Simulation summary

LAK predicts that ZrP₂S₆ in Fdd2 has a reciprocal of the direction-averaged inverse hole effective mass of 1.643 m₀.
PBE gives ScNbO4 in I-4m2 a reciprocal of the direction-averaged inverse hole effective mass of 1.786 m₀.
LDA gives HfSi2O6 in C222 (remark: doubtful) a reciprocal of the direction-averaged inverse hole effective mass of 1.931 m₀.
PBEsol predicts that perovskite calcium titanium trioxide in Pnma has a reciprocal of the direction-averaged inverse hole effective mass of 0.766 m₀.